Compound, Symmetry, Theory, Result
zinc-blende MnN, F-43m, SCAN, atomic volume 9.4 Å³/atom
trigonal MgH2CdO2Cl2, P3m1, PBEsol, static relative permittivity 8.1